Simulation summary

DFT (r2SCAN) gives FeCo₃B₄ in Pmn2₁ a mass per unit volume of 7.43 g/cm3, an E_hull (compound itself excluded from the hull) of 36 meV per atom, a cohesive energy (E_coh) of 5.70 eV per atom and a DOS at EF of 0.32 per eV per atom.
perturbation theory (r2SCAN) predicts that Sb₂Se₃ in C2/m (temperature: 600, bands: hse06, carriers: electrons, doping: 19) has a clamped-ion permittivity ε∞ used for AMSET transport calculations of 17.7.
DFT (PBEsol) predicts that Ti₃Bi in R3̄c has a shear modulus μ of 33 GPa and a Young's modulus of 90 GPa.
DFT (r2SCAN) gives AlS in Pnnm a ΔEf of -0.99 eV per atom.